{"compound": "non-crystalline SiO2 with 4.1 surface OH groups per square nanometer", "system": "reaction O-H* + Hf(NMe2)4 → O-Hf(NMe2)3* + HNMe2 (Hf(NMe2)4 = tetrakis(dimethylamido)hafnium) at a full inhibitor layer of butyltrihydroxysilane (bound by Si(nBu)(OH)3 + H* → SiC4H11O2* + H2O; 2.8 per nm²), simulation cell cross-section 1.45 nm²", "method": "r²SCAN+rVV10", "remark": "an unconfirmed saddle; one patch of a glass that a learned potential made; the slab has a lower form", "qB(reacting O, TS) from Bader charge analysis [e]": -1.59, "qB(reacting H, TS) from Bader charge analysis [e]": 0.50, "qB(reacting Hf, TS) from Bader charge analysis [e]": 2.39, "qB(reacting N, TS) from Bader charge analysis [e]": -1.22}